Computed values

Q: What does r2SCAN+rVV10 give for CH$_{2}$N$_{5}$Rb (Pnma)?
A: The formation energy is -0.22 eV per atom.

Q: What does DFT (r2SCAN) give for VW$_{4}$Cr (P4/mmm)?
A: The formation energy is 0.01 eV per atom.

Task: estimate the DFT (r2SCAN) result for Cs$_{2}$Ce$_{2}$O$_{5}$ (C2/m).
Answer: formation energy -2.83 eV per atom

Q: What does DFT (r2SCAN) give for Cu$_{2}$B$_{2}$SeS$_{3}$ (C2)?
A: The formation energy is -0.37 eV per atom.

Q: What does DFT (r2SCAN) give for Na$_{2}$SrHfS$_{4}$ (P2/m)?
A: The formation energy is -1.83 eV per atom.

Q: What does DFT (r2SCAN) give for BaZn$_{2}$H$_{6}$ (C2/m)?
A: The formation energy is -0.26 eV per atom.

Task: estimate the r2SCAN+rVV10 result for Y$_{5}$PtBi$_{2}$ (Pnma).
Answer: formation energy -0.98 eV per atom

Q: What does DFT (r2SCAN) give for Pd$_{8}$InSb$_{2}$ (C2/m)?
A: The formation energy is -0.44 eV per atom.

Task: estimate the r2SCAN+rVV10 result for RbNa$_{2}$Ag$_{3}$Sb$_{2}$ (R$\bar{3}$m).
Answer: formation energy -0.36 eV per atom

Q: What does r2SCAN+rVV10 give for La$_{6}$Bi$_{3}$Sb$_{2}$Te (C2/m)?
A: The formation energy is -1.49 eV per atom.

Task: estimate the r2SCAN+rVV10 result for La$_{3}$Sb$_{2}$Te (Immm).
Answer: formation energy -1.67 eV per atom

Q: What does DFT (r2SCAN) give for Sc2GaC (C2/c)?
A: The formation energy is -0.62 eV per atom.